Simulation summary

Formula	Symmetry	Functional	Result
BaZn<sub>2</sub>In<sub>2</sub>	I4/mmm	DFT-r2SCAN	mean Bader atomic volume of barium 28.4 Å^3; mean Bader atomic volume of zinc 21.5 Å^3; mean Bader atomic volume of indium 29.0 Å^3
Zr<sub>6</sub>RhPt	I4/mmm	DFT-r2SCAN	ε<sub>2</sub> at 3 eV excluding the intraband (Drude) term 12; ε<sub>2</sub> at 5 eV excluding the intraband (Drude) term 9.5
Ba<sub>2</sub>AlGeP	P2<sub>1</sub>/m	r2SCAN+rVV10	energy separation ΔE to the next valence band 0.37 eV
Ba<sub>3</sub>CoN<sub>2</sub>F	P4/mmm	r2SCAN + SOC	Co orbital moment for magnetization along the c axis 0.078 μ_B; N orbital moment for magnetization along the c axis -0.003 μ_B; m<sub>orb</sub>(Co) for M ∥ a 0.066 μ_B; m<sub>orb</sub>(N) for M ∥ a 0.001 μ_B
Y<sub>6</sub>MgPd<sub>2</sub>	Immm	DFT-r2SCAN	magnetic polarization J 0.014 T; spin polarization P at the Fermi energy -14 %
Ca<sub>2</sub>CuAg	P4/mmm	DFT-r2SCAN	ε<sub>2</sub> at 3 eV excluding the intraband (Drude) term 5.3; ε<sub>2</sub> at 5 eV excluding the intraband (Drude) term 3.0
YPtGa<sub>2</sub>Al<sub>4</sub>	P4/mmm	DFT-r2SCAN	per-atom electron population of the occupied Ga(4p) states 2.5; mean energy of the filled gallium 4p states measured from the Fermi level -3.47 eV; per-atom electron population of the occupied Al(3p) states 2.1; mean energy of the filled aluminum 3p states measured from the Fermi level -4.21 eV
AuAlS2	Ibam	DFT-HSE06	computed minimum vertical gap between the valence and conduction bands 2.44 eV; computed band gap with SOC 1.81 eV; computed minimum direct band gap with spin-orbit coupling 2.19 eV